Calculations on TcIr3PtBe3 [P4mm] (pair: Ir Pt) with a learned potential, in random cells that it relaxed and DFT didn't yield an ordering energy from a machine-learning potential, with cells relaxed by the potential rather than by DFT of 19 meV per atom. Calculations on zirconium niobium selenide (Zr$_{2}$Nb$_{3}$Se) [P4/nmm] (pair: Nb Zr) with a learned potential, in random cells that it relaxed and DFT didn't yield an ordering energy from a machine-learning potential, with cells relaxed by the potential rather than by DFT of 122 meV per atom. Calculations on the Hf-Ta-Nb compound HfTaNb$_{4}$ [P$\bar{3}$m1] (pair: Hf Nb) with a learned potential, in random cells that it relaxed and DFT didn't yield an ordering energy from a machine-learning potential, with cells relaxed by the potential rather than by DFT of 1 meV per atom.